Relaxed structures from a DFT study of an In dangling bond (backed by two P and one O) near the interface of HfO2 on In-terminated InP(001)

They can include metastable forms and reference structures, such as a clean host or a free molecule. Learned potentials proposed many of the starting structures, and made any amorphous part.

A reaction's end (ClH2Hf40In48O91P40, net moment 1 μB), relaxed in r2SCAN:
222
Lattice="11.8136 0 0 0 11.8136 0 -0.8021 0.7051 27.9106" pbc="T T T"
In 9.148 5.635 0.133
O 1.309 1.65 0.239
In 11.687 8.785 0.226
In 5.534 9.28 0.174
In 8.789 0.497 0.675
In 11.676 3.276 0.768
H 9.502 10.665 1.05
In 2.788 0.131 1.085
P 7.171 4.541 1.485
P 4.138 7.644 1.584
P 1.449 4.964 1.711
P 10.077 7.48 1.673
P 4.317 1.949 1.845
P 7.019 10.656 1.845
P 1.075 10.386 1.934
P 10.156 1.9 2.21
In 5.689 6.121 2.977
In 8.561 9.046 3.132
In 11.626 6.156 3.25
In 2.705 3.389 3.256
In 2.745 8.987 3.278
In 11.571 0.184 3.437
In 5.682 0.38 3.379
In 8.466 3.353 3.377
P 7.096 7.558 4.615
P 1.302 1.757 4.718
P 4.266 4.775 4.694
P 10.012 10.483 4.726
P 4.174 10.583 4.714
P 10.081 4.75 4.767
P 1.23 7.619 4.79
P 7.138 1.786 4.871
In 5.656 9.052 6.149
In 8.613 0.191 6.23
In 2.705 0.252 6.226
In 11.541 3.174 6.18
In 2.733 6.15 6.218
In 8.567 6.185 6.22
In 11.542 9.095 6.23
In 5.612 3.272 6.256
P 1.204 4.67 7.641
P 10.1 1.666 7.686
P 4.155 1.751 7.691
P 7.111 4.701 7.734
P 4.174 7.635 7.704
P 10.061 7.627 7.693
P 7.129 10.508 7.662
P 1.2 10.59 7.692
In 8.591 3.146 9.133
In 11.539 6.133 9.142
In 5.647 12.026 9.074
In 2.641 3.213 9.15
In 5.607 6.148 9.222
In 2.646 9.082 9.172
In 8.597 9.062 9.2
In 11.537 12.012 9.233
P 7.115 1.634 10.587
P 1.189 1.753 10.648
P 10.066 4.63 10.582
P 4.164 10.594 10.559
P 4.049 4.7 10.676
P 1.153 7.613 10.659
P 7.125 7.589 10.678
P 10.108 10.458 10.716
In 5.551 3.105 11.967
In 5.608 9.12 12.045
In 2.702 12.069 12.029
In -0.236 3.284 12.133
In 8.594 6.033 12.114
In 8.56 11.927 12.086
In 2.534 6.156 12.232
In -0.316 8.934 12.326
P 10.028 1.709 13.434
P 7.005 4.533 13.442
P 4.121 7.731 13.548
P 1.334 10.564 13.512
P 4.179 1.666 13.597
P 7.046 10.519 13.603
P 10.001 7.344 13.744
P 0.967 4.803 13.781
In 2.833 3.444 14.746
In 11.377 11.885 14.709
In 8.321 2.9 14.844
In 5.617 6.132 14.798
In 8.409 8.891 15.001
In 2.968 9.39 15.097
In 5.757 12.12 15.114
O 10.195 10.201 15.166
O 3.987 5.077 15.608
In 11.002 6.006 15.795
O 7.237 1.496 15.936
O 9.492 4.319 15.886
O 7.097 7.166 15.88
O 4.462 10.625 16.038
H 2.107 8.915 16.505
O -0.41 7.938 16.733
O 2.5 3.074 16.794
O -0.178 11.825 16.768
Hf 10.714 9.866 17.05
O 0.938 5.642 17.139
O 8.616 9.046 17.15
Hf 3.118 5.106 17.442
O 5.052 1.155 17.586
O 6.981 3.614 17.697
Hf 8.913 4.085 17.785
O 2.98 7.11 17.849
O 6.808 11.238 17.776
O 9.101 2.045 17.915
O 10.241 5.759 17.924
Hf 7.172 7.391 17.867
O -0.048 2.817 17.959
Hf 4.828 10.853 17.978
Hf 7.1 1.513 18.155
Hf 3.379 2.007 18.235
Hf 0.962 7.544 18.231
O 5.803 8.799 18.25
O 4.38 3.841 18.349
O 0.584 9.541 18.34
O 9.743 11.135 18.308
Hf 10.923 1.077 18.388
O 5.453 6.299 18.355
O 2.92 11.777 18.427
Hf 0.052 4.545 18.806
O 7.827 5.593 18.937
Hf 8.099 10.17 19.012
O 2.025 4.831 19.213
Hf 5.972 4.542 19.439
Hf 4.233 7.658 19.42
O 8.485 7.969 19.386
O 3.969 9.763 19.54
O 9.908 4.136 19.597
O 0.446 11.892 19.622
Hf 1.86 10.426 19.684
O 6.289 2.561 19.848
O -0.231 6.846 19.885
O 7.715 12.246 19.898
Hf 9.491 6.322 20.018
O 2.126 8.171 19.95
O 3.071 2.462 20.156
O 10.377 1.476 20.505
O 4.126 5.61 20.491
O 6.788 9.786 20.6
O 9.495 10.106 20.586
O 4.983 12.083 20.646
O 0.283 4.045 20.795
Hf 2.294 4.271 21.172
Hf 10.928 11.452 21.25
O 0.515 9.875 21.341
Hf 6.742 1.351 21.41
O 4.842 7.983 21.379
Hf 10.215 3.267 21.464
O 6.463 4.954 21.465
Hf 4.979 10.204 21.451
O 2.81 11.067 21.508
O 9.267 5.184 21.714
Hf 0.955 7.768 21.704
Hf 3.345 1.23 21.756
O 8.217 2.698 22.055
Hf 8.2 9.848 22.099
O 1.925 2.64 22.308
Hf 4.984 6.108 22.31
O 1.787 5.956 22.355
O 4.977 2.036 22.537
O 8.213 7.917 22.467
O 6.683 11.333 22.601
O 0.404 12.243 22.624
O 9.656 11.183 22.829
O -0.501 7.688 22.932
O 3.869 4.485 23.038
O 2.261 8.733 22.972
Hf 7.825 4.569 23.143
O -0.667 3.349 23.263
Hf 1.583 10.658 23.264
O 4.598 10.165 23.423
O 2.72 0.764 23.775
O 6.494 6.023 23.81
Hf 0.715 2.028 23.926
O 3.99 6.763 24.089
O 8.05 9.777 24.206
O 6.484 3.26 24.291
O 9.071 5.888 24.268
O -0.108 9.988 24.31
Hf 4.538 2.956 24.383
Hf 2.187 5.639 24.388
Hf 8.034 7.694 24.462
O 8.893 3.39 24.638
O 2.126 3.556 24.675
O 5.97 8.408 24.707
Hf 6.264 10.778 24.676
O 10.836 0.859 24.781
O 0.15 5.853 24.795
Hf 3.685 8.782 24.753
Hf 9.831 10.765 24.814
Hf -0.141 8.003 24.899
O 5.27 0.869 25.006
O 2.378 10.345 25.107
O 7.971 12.026 25.123
Hf 10.391 4.628 25.167
O 1.935 7.559 25.258
O 9.778 8.49 25.394
Hf 7.683 2.093 25.544
Hf 5.47 6.512 25.659
Hf 3.388 12.042 25.774
O -0.134 3.17 25.867
O 4.892 4.592 25.909
O 1.397 1.161 25.975
O 4.685 10.354 26.001
O 7.34 6.698 26.31
O 3.677 2.36 26.375
O 4.151 7.709 26.612
Hf -0.67 1.17 26.674
Hf 1.816 3.24 26.664
O 2.185 5.196 26.708
O 10.503 11.06 26.817
O 9.28 1.887 26.964
O 9.84 5.061 27.138
O 0.237 8.2 27.061
Cl 7.273 9.744 27.153
O 6.682 2.302 27.313
In 2.063 7.183 27.482
In 5.058 3.523 27.783
O 3.266 11.594 27.767

A reaction's end (ClH2Hf40In48O91P40, net moment 1 μB), relaxed in r2SCAN:
222
Lattice="11.8136 0 0 0 11.8136 0 -0.8021 0.7051 27.9106" pbc="T T T"
O 1.26 1.675 0.214
In 11.651 8.758 0.237
In 9.311 5.355 0.338
In 5.504 9.411 0.277
In 8.67 0.594 0.683
In 11.652 3.314 0.801
In 2.724 0.157 1.11
P 7.057 4.561 1.52
P 4.108 7.686 1.564
P 1.442 4.989 1.74
P 10.015 7.527 1.696
P 4.271 1.955 1.848
P 7.113 10.741 1.81
P 1.032 10.389 1.933
P 10.154 1.857 2.211
In 5.615 6.142 2.999
In 11.583 6.206 3.245
In 8.581 9.101 3.162
In 5.67 0.357 3.348
In 8.43 3.341 3.349
In 2.7 3.413 3.28
In 2.711 9.004 3.285
In 11.552 0.165 3.48
P 7.062 7.602 4.595
P 1.275 1.778 4.721
P 4.227 4.802 4.74
P 10.043 4.755 4.737
P 4.148 10.604 4.709
P 1.203 7.637 4.804
P 9.991 10.51 4.798
P 7.099 1.788 4.862
In 5.628 9.074 6.149
In 2.685 0.269 6.224
In 11.505 3.198 6.173
In 2.691 6.17 6.246
In 8.535 6.204 6.189
In 8.575 0.233 6.256
In 5.595 3.282 6.259
In 11.527 9.104 6.264
P 10.075 1.699 7.701
P 4.131 1.767 7.697
P 1.163 4.684 7.654
P 7.091 4.724 7.728
P 10.027 7.628 7.695
P 4.149 7.659 7.713
P 7.098 10.527 7.67
P 1.185 10.615 7.706
In 5.62 0.23 9.079
In 2.615 3.229 9.149
In 8.568 3.178 9.139
In 11.505 6.146 9.151
In 5.584 6.166 9.218
In 2.628 9.105 9.181
In 8.572 9.077 9.195
In 11.514 12.035 9.235
P 7.094 1.655 10.587
P 10.041 4.648 10.601
P 4.145 10.613 10.572
P 1.169 1.771 10.657
P 4.026 4.717 10.676
P 1.131 7.628 10.659
P 7.103 7.605 10.68
P 10.087 10.473 10.714
In 5.53 3.123 11.964
In 5.59 9.136 12.046
In 2.683 12.088 12.032
In -0.256 3.302 12.138
In 8.57 6.054 12.118
In 8.542 11.946 12.078
In 2.514 6.174 12.23
In -0.335 8.951 12.319
P 10.012 1.722 13.436
P 6.986 4.547 13.442
P 1.32 10.575 13.512
P 4.164 1.681 13.6
P 4.104 7.746 13.551
P 7.035 10.534 13.602
P 9.988 7.36 13.745
P 0.951 4.818 13.788
In 2.818 3.457 14.744
In 11.369 11.901 14.703
In 8.308 2.919 14.838
In 5.604 6.149 14.794
In 8.4 8.907 14.993
In 2.955 9.407 15.098
In 5.748 12.136 15.107
O 10.189 10.216 15.164
O 3.977 5.089 15.608
In 10.999 6.018 15.785
O 7.225 1.516 15.937
O 9.483 4.335 15.885
O 7.089 7.175 15.879
O 4.453 10.641 16.04
H 2.111 8.932 16.517
O -0.406 7.949 16.731
O 2.493 3.083 16.797
O -0.169 11.834 16.764
Hf 10.716 9.878 17.04
O 0.936 5.653 17.14
O 8.613 9.056 17.142
Hf 3.108 5.114 17.437
O 5.048 1.167 17.59
O 6.977 3.631 17.701
Hf 8.911 4.101 17.782
O 6.806 11.252 17.764
O 9.099 2.06 17.915
O 10.238 5.774 17.924
O 2.981 7.118 17.851
Hf 7.173 7.399 17.862
O -0.055 2.832 17.96
Hf 4.826 10.865 17.976
Hf 7.096 1.528 18.145
Hf 3.375 2.018 18.235
Hf 0.963 7.555 18.23
O 5.804 8.81 18.242
O 4.374 3.855 18.35
O 0.584 9.551 18.345
O 9.734 11.154 18.282
Hf 10.923 1.085 18.378
O 5.456 6.311 18.361
O 2.921 11.786 18.434
Hf 0.049 4.561 18.804
O 7.827 5.605 18.948
Hf 8.097 10.181 18.986
O 2.022 4.847 19.218
Hf 5.968 4.552 19.435
Hf 4.237 7.671 19.415
O 8.491 7.983 19.376
O 3.973 9.771 19.542
O 9.907 4.152 19.596
O 0.451 11.9 19.617
Hf 1.864 10.429 19.684
O 6.273 2.572 19.844
O -0.23 6.853 19.885
O 7.706 12.259 19.892
Hf 9.489 6.338 20.025
O 2.13 8.178 19.953
O 3.064 2.47 20.156
O 10.379 1.478 20.494
O 4.131 5.617 20.499
O 6.782 9.806 20.581
O 9.5 10.136 20.558
O 4.973 12.091 20.647
O 0.282 4.053 20.795
Hf 2.288 4.281 21.171
Hf 10.944 11.459 21.243
O 0.525 9.879 21.343
Hf 6.725 1.358 21.396
Hf 10.212 3.266 21.445
O 4.852 7.99 21.379
O 6.462 4.964 21.478
Hf 4.978 10.21 21.46
O 2.824 11.056 21.526
O 9.267 5.182 21.723
Hf 0.962 7.768 21.707
Hf 3.333 1.233 21.753
O 8.21 2.699 22.036
Hf 8.202 9.897 22.063
O 1.931 2.652 22.314
Hf 4.986 6.116 22.306
O 1.812 5.967 22.358
O 8.25 7.935 22.382
O 4.959 2.042 22.539
O 6.666 11.34 22.59
O 0.422 12.241 22.621
O 9.665 11.196 22.815
O -0.507 7.682 22.916
O 2.251 8.728 23.001
O 3.88 4.509 23.054
Hf 7.817 4.541 23.137
O -0.663 3.333 23.241
Hf 1.586 10.654 23.275
O 4.624 10.119 23.45
O 2.727 0.772 23.787
O 6.53 6.051 23.835
Hf 0.731 2.016 23.937
O 4.025 6.789 24.103
O 8.051 9.775 24.151
O 6.463 3.276 24.271
O 9.051 5.866 24.282
Hf 8.066 7.687 24.33
O -0.099 9.98 24.307
Hf 4.515 2.96 24.38
Hf 2.212 5.64 24.406
O 8.882 3.354 24.615
O 2.156 3.554 24.673
O 0.183 5.85 24.743
Hf 6.274 10.77 24.685
O 10.844 0.833 24.779
O 6.046 8.405 24.777
Hf 3.673 8.793 24.81
Hf 9.83 10.754 24.805
Hf -0.137 7.993 24.891
O 5.289 0.863 25.019
Hf 10.445 4.574 25.06
O 2.389 10.356 25.124
O 7.968 12.024 25.07
O 1.947 7.56 25.291
O 9.77 8.483 25.324
Hf 7.651 2.083 25.518
Hf 5.457 6.525 25.656
O -0.1 3.104 25.78
Hf 3.396 12.052 25.796
O 4.895 4.62 25.896
O 1.411 1.136 25.998
O 4.707 10.348 26.059
O 3.68 2.373 26.366
O 7.381 6.92 26.53
O 4.165 7.669 26.609
Hf -0.695 1.158 26.675
Hf 1.804 3.222 26.665
O 2.171 5.184 26.704
H 7.32 7.861 26.849
O 10.505 11.038 26.81
O 9.217 1.785 26.971
O 9.975 4.946 26.995
O 0.192 8.179 27.048
Cl 7.414 9.866 27.144
O 6.652 2.416 27.266
In 2.004 7.154 27.529
In 5.005 3.573 27.804
O 3.245 11.652 27.789

A reaction's end (ClH2Hf40In48O91P40, net moment 1 μB), relaxed in r2SCAN:
222
Lattice="11.8136 0 0 0 11.8136 0 -0.8021 0.7051 27.9106" pbc="T T T"
O 1.299 1.641 0.245
In 9.132 5.615 0.158
In 11.702 8.767 0.22
In 5.554 9.335 0.233
In 8.636 0.389 0.57
In 11.643 3.241 0.795
H 6.362 7.799 0.859
In 2.765 0.118 1.103
P 7.156 4.511 1.498
P 1.405 4.944 1.735
P 10.054 7.496 1.662
P 3.992 7.559 1.659
P 4.293 1.942 1.849
P 7.043 10.721 1.874
P 1.055 10.368 1.954
P 10.099 1.751 2.115
In 5.657 6.08 2.988
In 8.518 9.043 3.128
In 8.462 3.244 3.34
In 2.675 3.365 3.269
In 11.576 6.145 3.257
In 5.639 0.346 3.392
In 2.67 8.986 3.359
In 11.539 0.156 3.457
P 7.056 7.547 4.604
P 1.264 1.738 4.726
P 4.234 4.745 4.713
P 10.035 4.695 4.735
P 9.981 10.455 4.743
P 4.133 10.574 4.745
P 1.168 7.581 4.831
P 7.101 1.758 4.882
In 2.662 0.234 6.246
In 8.582 0.173 6.238
In 11.508 3.161 6.184
In 2.706 6.124 6.235
In 8.53 6.148 6.193
In 5.626 9.037 6.158
In 5.589 3.249 6.268
In 11.496 9.077 6.264
P 4.125 1.733 7.701
P 10.071 1.652 7.692
P 1.173 4.649 7.652
P 7.083 4.688 7.738
P 4.146 7.62 7.711
P 10.014 7.588 7.694
P 7.102 10.49 7.67
P 1.162 10.575 7.712
In 8.568 3.137 9.138
In 11.512 6.118 9.148
In 5.622 12.013 9.079
In 2.618 3.198 9.16
In 5.584 6.138 9.229
In 8.569 9.041 9.204
In 2.623 9.071 9.181
In 11.507 12.005 9.246
P 7.091 1.625 10.59
P 10.043 4.619 10.591
P 4.142 10.583 10.566
P 1.167 1.742 10.659
P 4.026 4.691 10.682
P 1.129 7.6 10.662
P 7.099 7.578 10.689
P 10.081 10.444 10.719
In 5.533 3.101 11.973
In 2.688 12.064 12.035
In -0.253 3.281 12.14
In 8.579 6.029 12.121
In 5.59 9.116 12.054
In 8.54 11.921 12.086
In 2.516 6.152 12.239
In -0.333 8.931 12.327
P 10.01 1.705 13.432
P 6.99 4.53 13.445
P 1.321 10.557 13.515
P 4.163 1.664 13.604
P 4.104 7.728 13.556
P 7.031 10.518 13.608
P 9.989 7.343 13.747
P 0.952 4.798 13.79
In 11.37 11.89 14.704
In 8.317 2.907 14.847
In 2.822 3.446 14.754
In 5.612 6.136 14.801
In 8.405 8.898 15.001
In 2.961 9.395 15.103
In 5.752 12.129 15.117
O 10.19 10.205 15.166
O 3.982 5.078 15.607
In 11.005 6.012 15.794
O 7.234 1.504 15.938
O 9.49 4.326 15.885
O 7.094 7.17 15.88
O 4.457 10.632 16.039
H 2.106 8.926 16.516
O -0.406 7.948 16.731
O 2.5 3.082 16.804
O -0.175 11.835 16.763
Hf 10.717 9.876 17.048
O 0.945 5.654 17.14
O 8.616 9.053 17.149
Hf 3.123 5.117 17.445
O 5.055 1.166 17.585
O 6.986 3.626 17.699
Hf 8.919 4.094 17.786
O 6.811 11.25 17.775
O 9.102 2.054 17.916
O 10.247 5.768 17.921
O 2.988 7.121 17.85
Hf 7.177 7.401 17.865
O -0.057 2.834 17.954
Hf 4.831 10.863 17.977
Hf 7.101 1.525 18.155
Hf 3.386 2.018 18.24
Hf 0.97 7.558 18.227
O 5.804 8.808 18.244
O 0.586 9.554 18.342
O 9.743 11.149 18.297
Hf 10.925 1.087 18.385
O 4.386 3.853 18.353
O 5.457 6.31 18.357
O 2.925 11.788 18.427
Hf 0.058 4.558 18.807
O 7.834 5.605 18.936
Hf 8.102 10.181 19.006
O 2.031 4.842 19.215
Hf 5.978 4.559 19.439
Hf 4.241 7.674 19.42
O 8.495 7.98 19.384
O 3.977 9.777 19.541
O 9.913 4.152 19.602
O 0.453 11.906 19.616
Hf 1.868 10.44 19.683
O 6.289 2.578 19.85
O -0.22 6.857 19.878
O 2.135 8.185 19.949
O 7.715 12.265 19.898
Hf 9.503 6.336 20.012
O 3.07 2.475 20.159
O 10.383 1.488 20.508
O 4.132 5.626 20.497
O 6.793 9.791 20.587
O 9.499 10.125 20.574
O 4.983 12.104 20.643
O 0.292 4.056 20.796
Hf 2.299 4.285 21.173
Hf 10.941 11.462 21.246
O 0.527 9.889 21.339
Hf 6.747 1.375 21.408
O 4.849 8.001 21.382
Hf 10.221 3.28 21.468
O 6.475 4.987 21.468
Hf 4.991 10.225 21.452
O 2.82 11.078 21.512
O 9.286 5.21 21.72
Hf 0.971 7.789 21.704
Hf 3.347 1.242 21.759
O 8.222 2.729 22.049
Hf 8.208 9.859 22.091
O 1.939 2.658 22.318
Hf 4.99 6.133 22.313
O 1.795 5.974 22.356
O 4.977 2.055 22.537
O 8.206 7.934 22.47
O 6.672 11.334 22.563
O 0.421 12.259 22.617
O 9.693 11.152 22.828
O -0.497 7.704 22.92
O 3.868 4.512 23.046
O 2.273 8.756 22.973
Hf 7.836 4.613 23.135
O -0.656 3.36 23.265
Hf 1.593 10.674 23.276
O 4.618 10.18 23.436
O 2.728 0.769 23.785
O 6.505 6.065 23.824
Hf 0.721 2.04 23.928
O 4.009 6.793 24.089
O 8.042 9.803 24.2
O 6.476 3.314 24.261
O 9.079 5.924 24.29
O -0.094 10.006 24.316
Hf 4.535 2.983 24.382
Hf 2.2 5.654 24.383
Hf 8.033 7.723 24.468
O 8.903 3.432 24.626
O 2.131 3.568 24.684
Hf 6.277 10.84 24.65
O 10.852 0.873 24.775
O 0.159 5.864 24.79
O 5.989 8.449 24.776
Hf 3.704 8.802 24.77
Hf 9.826 10.789 24.821
Hf -0.144 8.02 24.883
O 7.985 12.144 24.871
O 5.266 0.899 24.994
O 2.409 10.36 25.122
Hf 10.4 4.655 25.179
O 1.933 7.576 25.235
O 9.78 8.527 25.387
Hf 7.682 2.134 25.487
Hf 5.475 6.539 25.677
Hf 3.401 12.057 25.789
O -0.141 3.184 25.879
O 4.885 4.619 25.905
O 1.41 1.174 25.984
O 4.749 10.384 26.049
O 3.677 2.372 26.386
O 7.338 6.794 26.355
O 4.114 7.703 26.605
Hf -0.672 1.181 26.673
Hf 1.81 3.244 26.675
O 2.179 5.199 26.715
O 10.617 11.059 26.813
O 9.226 1.776 26.939
O 0.226 8.171 27.051
Cl 7.648 10.37 27.116
O 6.648 2.341 27.243
O 9.822 5.044 27.153
In 2.058 7.183 27.449
In 5.042 3.54 27.78
O 3.253 11.566 27.788

A reaction's end (ClH2Hf40In48O91P40, net moment 1 μB), relaxed in r2SCAN:
222
Lattice="11.8136 0 0 0 11.8136 0 -0.8021 0.7051 27.9106" pbc="T T T"
In 9.257 5.466 0.12
O 1.256 1.679 0.21
H 8.081 9.829 0.184
In 11.708 8.758 0.262
In 5.33 9.361 0.279
In 8.68 0.731 0.709
In 11.655 3.353 0.77
In 2.702 0.188 1.121
P 7.096 4.604 1.477
P 4.059 7.645 1.623
P 1.458 4.988 1.746
P 10.048 7.492 1.686
P 7.152 10.708 1.714
P 4.283 1.967 1.831
P 1.038 10.403 1.959
P 10.187 1.917 2.241
In 5.642 6.124 3.004
In 8.626 9.082 3.16
In 5.678 0.36 3.298
In 2.709 3.411 3.284
In 8.431 3.394 3.336
In 11.596 6.187 3.251
In 2.693 9.01 3.324
In 11.551 0.176 3.494
P 7.079 7.605 4.59
P 1.287 1.778 4.727
P 4.239 4.795 4.745
P 4.184 10.603 4.692
P 7.117 1.78 4.817
P 10.051 4.76 4.755
P 1.197 7.626 4.824
P 9.995 10.516 4.806
In 2.709 0.267 6.217
In 11.513 3.194 6.181
In 5.607 3.261 6.243
In 8.543 6.211 6.199
In 5.648 9.07 6.15
In 8.578 0.24 6.256
In 2.703 6.164 6.253
In 11.529 9.104 6.275
P 10.082 1.696 7.704
P 4.147 1.762 7.697
P 1.171 4.681 7.66
P 7.099 4.71 7.717
P 10.032 7.63 7.707
P 4.162 7.658 7.711
P 7.108 10.53 7.672
P 1.203 10.613 7.699
In 2.626 3.224 9.149
In 8.576 3.177 9.142
In 5.628 12.039 9.087
In 11.512 6.143 9.158
In 5.595 6.155 9.211
In 2.639 9.101 9.182
In 8.577 9.078 9.203
In 11.527 12.029 9.232
P 7.104 1.651 10.59
P 10.048 4.644 10.605
P 4.151 10.608 10.576
P 1.178 1.766 10.654
P 4.036 4.712 10.674
P 1.14 7.627 10.66
P 7.108 7.597 10.678
P 10.099 10.471 10.714
In 5.537 3.118 11.966
In 5.596 9.126 12.047
In 2.688 12.082 12.035
In -0.248 3.294 12.139
In 8.577 6.051 12.122
In 8.552 11.941 12.081
In 2.522 6.17 12.229
In -0.328 8.947 12.323
P 10.021 1.714 13.439
P 6.992 4.543 13.444
P 1.323 10.572 13.516
P 4.169 1.677 13.599
P 4.108 7.741 13.553
P 7.042 10.526 13.598
P 9.993 7.356 13.746
P 0.959 4.814 13.784
In 2.825 3.455 14.743
In 11.37 11.892 14.714
In 8.311 2.91 14.837
In 5.608 6.145 14.797
In 8.402 8.902 14.997
In 2.957 9.4 15.1
In 5.75 12.124 15.103
O 10.189 10.207 15.172
O 3.982 5.084 15.608
In 11.008 6.01 15.784
O 7.229 1.501 15.931
O 9.494 4.324 15.879
O 7.093 7.176 15.876
O 4.458 10.632 16.038
H 2.109 8.937 16.52
O -0.404 7.938 16.732
O 2.499 3.081 16.793
O -0.175 11.82 16.774
Hf 10.713 9.864 17.05
O 0.942 5.641 17.14
O 8.614 9.046 17.149
Hf 3.118 5.111 17.44
O 5.048 1.159 17.589
O 6.981 3.619 17.686
Hf 8.912 4.09 17.774
O 2.98 7.116 17.848
O 6.807 11.241 17.768
O 9.105 2.048 17.908
O 10.246 5.761 17.922
Hf 7.176 7.396 17.861
O -0.027 2.803 17.971
Hf 4.826 10.859 17.976
Hf 7.099 1.517 18.138
Hf 3.373 2.01 18.232
Hf 0.962 7.542 18.235
O 4.377 3.843 18.349
O 5.453 6.301 18.34
O 5.81 8.804 18.256
O 9.739 11.133 18.304
Hf 10.923 1.071 18.39
O 0.58 9.538 18.35
O 2.918 11.778 18.433
Hf 0.057 4.54 18.8
O 7.829 5.596 18.931
Hf 8.094 10.174 19.007
O 2.026 4.841 19.218
Hf 5.97 4.549 19.429
Hf 4.237 7.658 19.415
O 8.49 7.973 19.384
O 3.971 9.764 19.541
O 9.913 4.125 19.581
O 0.447 11.886 19.631
Hf 1.861 10.42 19.686
O 6.284 2.567 19.834
O -0.228 6.846 19.888
O 7.708 12.251 19.887
Hf 9.495 6.324 20.009
O 2.131 8.17 19.955
O 3.066 2.464 20.153
O 10.375 1.46 20.507
O 4.138 5.629 20.481
O 6.787 9.795 20.604
O 9.494 10.116 20.585
O 4.978 12.081 20.642
O 0.283 4.044 20.793
Hf 2.29 4.275 21.173
O 0.527 9.869 21.349
Hf 10.941 11.44 21.259
Hf 6.73 1.358 21.387
Hf 10.209 3.256 21.44
O 4.848 7.995 21.379
O 6.462 4.955 21.461
Hf 4.972 10.2 21.45
O 2.818 11.056 21.52
Hf 3.339 1.229 21.748
O 9.264 5.17 21.695
Hf 0.963 7.764 21.71
O 8.21 2.691 22.036
Hf 8.205 9.851 22.095
O 1.928 2.638 22.309
Hf 4.991 6.121 22.305
O 1.807 5.961 22.356
O 8.231 7.916 22.437
O 4.965 2.045 22.524
O 6.682 11.341 22.599
O 0.417 12.221 22.64
O 9.667 11.163 22.841
O -0.499 7.692 22.931
O 3.869 4.506 23.027
O 2.259 8.723 23.001
Hf 7.815 4.554 23.128
O -0.663 3.324 23.236
Hf 1.606 10.645 23.288
O 4.596 10.159 23.438
O 2.73 0.765 23.786
O 6.516 6.051 23.803
Hf 0.732 2.006 23.934
O 4.027 6.793 24.085
O 9.088 5.858 24.226
O 8.048 9.763 24.211
O 6.464 3.286 24.27
O -0.077 9.977 24.339
Hf 4.516 2.968 24.373
Hf 2.242 5.636 24.395
Hf 8.07 7.657 24.423
O 8.88 3.35 24.612
Hf 6.26 10.79 24.634
O 2.162 3.55 24.665
O 0.204 5.843 24.744
O 10.821 0.826 24.787
O 5.998 8.44 24.762
Hf 3.708 8.774 24.799
Hf 9.849 10.736 24.822
Hf -0.114 7.979 24.901
O 5.282 0.896 24.992
Hf 10.454 4.571 25.031
O 2.43 10.346 25.136
O 7.937 11.991 25.172
O 1.967 7.55 25.287
O 9.794 8.47 25.36
Hf 7.643 2.09 25.516
Hf 5.514 6.534 25.679
O -0.101 3.098 25.772
Hf 3.403 12.065 25.788
O 4.84 4.636 25.857
O 1.402 1.132 25.982
O 4.773 10.402 26.098
O 7.39 6.726 26.323
O 3.677 2.37 26.371
O 4.173 7.706 26.633
Hf -0.705 1.164 26.676
Hf 1.801 3.22 26.653
O 2.171 5.173 26.724
O 10.486 11.043 26.844
O 9.219 1.823 26.979
O 9.992 4.967 26.974
O 0.236 8.19 27.058
Cl 7.52 9.576 27.178
O 6.647 2.463 27.256
In 2.046 7.153 27.509
In 4.992 3.632 27.775
O 3.182 11.65 27.783
